Simulation summary

Crystal  Space group  Case  Theory  Formation energy [eV]
Zn2In2O5  No. 160  neutral missing zinc atom, Zn-rich growth conditions  r2SCAN  5.9
wurtzite-stannite Cu2CdSiSe4  -  neutral missing selenium atom, Se-rich growth conditions  r2SCAN+rVV10  2.7
Sr8Fe3N8  C2/m  neutral N vacancy, N-rich  r2SCAN  2.2
GdPd2Al3  No. 191  neutral missing aluminum atom, Al-rich growth conditions  r2SCAN  2.0
K2Cu4S3  No. 12  neutral missing copper atom, Cu-rich growth conditions  r2SCAN  -0.6
LiMn2N3  No. 36  neutral missing nitrogen atom, N-rich growth conditions  r2SCAN  1.2
Al2GeTe  I-42d  neutral Te vacancy, Te-rich  r2SCAN  3.9
Ba2CdP2  No. 36  neutral missing cadmium atom, Cd-rich growth conditions  r2SCAN  2.2
SrNbO3  Pnma  neutral O vacancy, O-rich  r2SCAN  6.6
Lu3Zr4N8  No. 12  neutral missing nitrogen atom, N-rich growth conditions  r2SCAN  3.0
Ga7AlSb8  F-43m  neutral Al vacancy, Al-rich  r2SCAN+rVV10  2.2
Pd5Ga3  No. 55  neutral missing palladium atom, Pd-rich growth conditions  r2SCAN  1.3
K4MnF6  No. 167  neutral missing manganese atom, Mn-rich growth conditions  r2SCAN+U  4.5
Sr2FeIrO6  P-1  neutral O vacancy, O-rich  r2SCAN  3.2
ordered Cd0.25Zn0.75Se  No. 215  neutral missing zinc atom, Zn-rich growth conditions  r2SCAN  3.7
Sc2TiN3  No. 139  neutral missing nitrogen atom, N-rich growth conditions  r2SCAN  3.3
Ag3AsSe4  No. 31  neutral missing silver atom, Ag-rich growth conditions  r2SCAN+rVV10  0.5
ordered Mg0.75Zn0.25Te  No. 215  neutral missing magnesium atom, Mg-rich growth conditions  r2SCAN+rVV10  4.2
ScIr2O6  No. 162  neutral missing oxygen atom, O-rich growth conditions  r2SCAN  2.9
ZnBe2Se3  Cc  neutral Se vacancy, Se-rich  r2SCAN+rVV10  3.9
Zr4CN3  No. 12  neutral missing nitrogen atom, N-rich growth conditions  r2SCAN  3.4
Ba8Ta7O24  No. 156  neutral missing oxygen atom, O-rich growth conditions  r2SCAN  5.7
Ca2HfO4  No. 61  neutral missing calcium atom, Ca-rich growth conditions  r2SCAN  9.3
CaZnO2  Pnma  neutral Zn vacancy, Zn-rich  r2SCAN  4.8
LaIr2O6  No. 162  neutral missing oxygen atom, O-rich growth conditions  r2SCAN  3.2
inverse trirutile Cr2WO6  -  neutral missing tungsten atom, W-rich growth conditions  r2SCAN  10.8
Cu3SbS3  P212121  neutral S vacancy, S-rich  r2SCAN  2.1
Nb3N2  R-3c  neutral N vacancy, N-rich  r2SCAN  2.7
PtS2  No. 164  neutral missing sulfur atom, S-rich growth conditions  HSE06  2.1
BaAg2GeS4  No. 121  neutral missing silver atom, Ag-rich growth conditions  r2SCAN  0.3
BaPtZn  P63/mmc  neutral Ba vacancy, Ba-rich  r2SCAN  2.8
Dy2Ta3Ge4  Pnma  neutral Ta vacancy, Ta-rich  r2SCAN  2.2